DFT results

* α-cristobalite SiO2(101) with 4.9 single Si-OH groups per nm², etch step (*CH2)SiF2(CH3) + HF(g) + H2O(g) → *CH3 + H2O(g) + SiF3(CH3)(g) (HF breaking the last Si-C back bond, with H2O as the proton's relay), 1.63 nm² cell: rev-vdW-DF2//r2SCAN+rVV10 (remark: not checked against measurements) total adsorption energy of both molecules before reaction, negative if bound -1.23 eV, reaction energy ΔE = E(separated products) − E(separated reactants) -1.15 eV, energy of reaction from the isolated reactants to the adsorbed products, without desorption -2.06 eV, E_des of both gaseous products 0.90 eV